Q: What does GGA-PBE give for Mo₃NbTa₃W (Cmm2)?
A: The volume is 16.9 A^3/atom.

Task: estimate the LAK result for AlAsIr₂Pt₂ (P4mm).
Answer: volume 16.2 A^3/atom

Task: estimate the PBE+D3(BJ) result for HfPt₂Se₆ (P-3m1) (uniaxial [1-100] strain of -0.5%).
Answer: volume 21.5 A^3/atom

Task: estimate the PET-OMat-S (machine-learned potential) result for Al₂N₄NbO₂Ta (P1) (uniaxial [100] strain of -2.4%).
Answer: volume 16.3 A^3/atom